DFT results

According to r2SCAN+rVV10, wurtzite GaN with Li on 4.17% of the cation sites and Si on 8.33% of the cation sites (stress-free, one quasi-random Ga42Si4Li2N48 cell) has a mean bond length of nitrogen atoms of 1.919 Å.